Calculated properties

Crystal	Space group	Functional	Bulk modulus B0 [GPa]
Pb₃MgS₄	#166	PET-MAD-S 1.6 (machine-learned potential)	60
In₂MnMgF₆	#225	PBEsol	75
ZnInGaS₄	#82	MACE-MPA-0 (machine-learned potential)	43
BaPdGa	P-6m2	HISS	45
AgCuCdSnSe₄	#82	PET-OMat-S (machine-learned potential)	49
V3CuN	Pm-3m	HSE06	243
K2TaNbO6	R3m	PET-OMAD-S (machine-learned potential)	140
HfZrGeP	#160	PET-OMat-S (machine-learned potential)	118
CdGaAsS	R3m	LDA	72
HfZn3	Pm-3m	MACE-MPA-0 (machine-learned potential)	128
Hf₂MoRu	#123	r2SCAN	188
Pd₂Cl₃F₅	#8	PET-MAD-S 1.6 (machine-learned potential)	44
TaNb2Mo	Immm	PET-MAD-S 1.6 (machine-learned potential)	141
ordered CaAuAs₀.₅Sb₀.₅	#156	r2SCAN	58
SrInAlTeSe₃	#39	PBEsol	29
ordered Zn₀.₇₅Hg₀.₂₅S₀.₇₅Se₀.₂₅	#6	PBEsol	69
MgRh2	Fd-3m	HSEsol	179
LuGaCO	#166	SevenNet-l3i5+D3(BJ) (machine-learned potential)	155
CdHg4S3Te2	R3m	PET-MAD-S 1.6 (machine-learned potential)	45
NbNi4Al5	P4/mmm	HSE06	169
CdPb₃S₃Se	#160	PET-MAD-S 1.6 (machine-learned potential)	58
Sc₂Zr₂Au	#139	PBEsol	91
SrSiAsP	I212121	PBEsol	54
TiRu₃C	#221	HSE06	309
GdMoN3	Cmcm	r2SCAN	149
Ga2Al3N5	R3m	PET-OMAD-S (machine-learned potential)	189
Hg₂AgAlS₄	#121	r2SCAN	64
YIrCoSi₂	#119	PET-OMat-S (machine-learned potential)	158
Co2MoSi3	P-4m2	HSE06	218
ZnHg3SeTe3	R3m	PET-MAD-S 1.6 (machine-learned potential)	43
Y₂Co₂Te	#187	PBEsol	95
Ca₃S₂BrCl	#8	PBEsol	32